Computed values

formula; case; method; remark; Ce contribution to the conduction band minimum [%]; spin splitting at the bottom of the conduction band (E_minority − E_majority) [eV]
ZnO (P63mc) with Ce on 2.78% of the Zn sites (1.2×10²¹ cm⁻³); periodic array of neutral dopants, at the undoped r2SCAN lattice, site symmetry m, no spin-orbit coupling; TASK on r2SCAN geometries; "not checked against measurements; another form is close in energy, and other methods may prefer it"; 1.9; 0.022